With r2SCAN meta-GGA, we obtain for Mn substituting for Si at the coincidence interface of C54 TiSi2(001) with Ti-terminated TiN(111) (one solute atom per 1.38 nm², matched at 7:19 surface cells, rotated by 4.2°, TiN strained by -3.1% and -3.6%, with a the shortest axis and c the longest) (remark: not checked against measurements; an idealized interface, with no sites tried inside the TiN; may depend strongly on the coverage; the host has moments that may be an artifact; the interface was relaxed in a higher electronic state; the conductor would break within itself first) a segregation energy at the TiN fracture surface relative to substitutional solute in bulk TiSi2 (negative if favourable) of -0.49 eV.